Within MACE-MPA-0 (machine-learned potential), Ta2VCN2 (Pm, #6) is found to have a min. optical phonon freq. at Γ (imag. as negative) of 84.63 cm⁻¹.

the Pt-Cu-Al compound PtCuAl2 (P4/mmm, #123) was studied in r²SCAN, where its min. optical phonon freq. at Γ (imag. as negative) equals 96.75 cm⁻¹.

ordered Si0.25Ge0.75 (P-6m2, #187) (uniaxially strained by +2% along [1-100]) was studied in PBEsol, where its min. optical phonon freq. at Γ (imag. as negative) equals 48.65 cm⁻¹.

Within EAM (force field), the Ag-Cu-Co compound AgCu2Co (P-6m2, #187) is found to have a min. optical phonon freq. at Γ (imag. as negative) of 51.32 cm⁻¹.